According to DFT-PBEsol, the band of the free N-H stretch of hydrogen-bonded NH2 bonded to Hf and Si (one mode per cell) at the reacting site before the step N-HfCl2(NH2)* + NH3 → N-HfCl(NH2)2* + HCl (earlier: HfCl4 binds at N-H and loses Cl as HCl, then NH3 replaces the grafted group's Cl with NH2, releasing HCl) on β-Si3N4(0001) with 6.0 NH2 and 6.0 NH per nm² (1.5 nm² cell) has a mean bond length ⟨r⟩ of the stretching bonds of 1.031 Å. According to rev-vdW-DF2, the Nb adatom on single-layer 1T-HfS2 (remark: the same calculation in r2SCAN+rVV10 missed its lab check on metal adatoms) has an energy change on adsorbing an isolated atom on the surface (negative if bound) of -5.222 eV. According to DFT-PBEsol, the band of the bend of OH bonded to Si (mixed with the Si-O stretch of OH bonded to Si; the 3rd highest in wavenumber of 3 such; 2 modes per cell) at the reacting site after the step O-H* + Si(nPr)(OMe)3 → O-Si(OMe)3* + C3H8 on α-cristobalite SiO2(101) with a single-silanol density of 4.9 nm⁻² (1.6 nm² cell) (remark: not checked against measurements; the product may have lower forms; rough, from few k-points) has an IR band intensity per simulation cell (sum over both field directions parallel to the surface) of 140 km/mol. According to DFT-HSE06, substitutional La on the Hf site adjacent to substitutional Si on the Hf site in monoclinic HfO2 (#14) (charge 0, spin 1/2, about C1 symmetry, nucleus: O with 1 O at 2.10 Å and 3 Hf at 2.11 to 2.17 Å, with the most spin) (remark: a lower, rearranged state exists) has a p-projected spin magnetization within the atom's PAW sphere of 0.463 electrons.